Calculated properties

Compound & Symmetry & Case & Method & Remark & γ_surf [J/m²] & expt. \\
\hline
hexagonal AlCu (11-20) & P-6m2, hexagonal & 11.0 Å thick & PBEsol & doubtful: the k-mesh, or the interpolation on it, may be too coarse & 1.2 & - \\
Si2CN4 & Aea2 & (100) surface, 8.3 Å film & PET-OMat-S (machine-learned potential) & - & 1.2 & - \\
half-Heusler BiPtY (1 1 0) & - & 7.2 Å thick & PBE & - & 1.0 & - \\
tetragonal CoF2 (1 0 0) & P42/mnm, tetragonal & 11.5 Å thick & PBE+U & doubtful: it includes the strain energy of another functional's geometry & 0.6 & - \\
theta-Al2Cu & I4/mcm & (101) surface, 5.7 Å film & EAM (force field) & - & 1.2 & - \\
galena (PbS) & - & (0 0 1) facet, 18.1 Å thick & r2SCAN+rVV10 & - & 0.3 & - \\
B2 NiAl & Pm-3m & (110) surface, 8.2 Å film & PBE & - & 1.6 & - \\
pyrite-type SiP2 & Pa-3 & (001) surface, 8.5 Å film & optB88-vdW & doubtful: it includes the strain energy of another functional's geometry & 0.7 & - \\
tetragonal F6Li2Ti (0 0 1) & P42/mnm, tetragonal & 9.1 Å thick & SevenNet-l3i5 (machine-learned potential) & - & 0.2 & - \\
orthorhombic B4Mo (1 1 0) & Immm, orthorhombic & 10.1 Å thick & PBE & doubtful: it includes the strain energy of another functional's geometry & 2.0 & - \\
rock-salt TiN & Fm-3m & (110) surface, 7.5 Å film & PBE & - & 2.7 & - \\
rhombohedral ordered In0.5Ga0.5Te (11-20) & R-3m, rhombohedral & 8.5 Å thick & r2SCAN+rVV10 & doubtful: it includes the strain energy of another functional's geometry & 0.3 & - \\
Ni (0 0 1) & - & 10.5 Å thick & PET-OMat-S (machine-learned potential) & - & 2.4 & Ni (Fm-3m): mean surface energy = 1.9 J/m² (at high temperature, weighted wire creep) \\
NiAs-type PV (10-10) & P63/mmc, hexagonal & 8.0 Å thick & PBE & doubtful: it includes the strain energy of another functional's geometry & 1.6 & - \\
orthorhombic perovskite AlO3Sc (0 0 1) & - & 4.9 Å thick & PBE & doubtful: it includes the strain energy of another functional's geometry & 1.6 & - \\
orthorhombic ordered AlP0.6As0.4 (1 0 0) & Imm2, orthorhombic & 3.9 Å thick & PBEsol & - & 0.8 & - \\